{"formula": "NaPt2Se3", "sg": "R-3m", "xc": "r2SCAN+D3(BJ)", "remark": "doubtful", "ε(0)": 14}